| Compound | Space group | Case | Method | Remark | Highest Γ-point phonon frequency [cm-1] |
|---|---|---|---|---|---|
| L12 AlPt₃ | - | - | HISS | without LO-TO splitting | 224 |
| Sn₄PbSe₅ | I4/m, tetragonal | - | MACE-MPA-0 (machine-learned potential) | without LO-TO splitting | 132 |
| Cu2GaBS4 | I-4 | +3% uniaxial strain along [100] | r²SCAN | without LO-TO splitting | 598 |
| InAl₂S₃ | C2/m, monoclinic | - | PET-OMat-S+D3(BJ) (machine-learned potential) | without LO-TO splitting | 473 |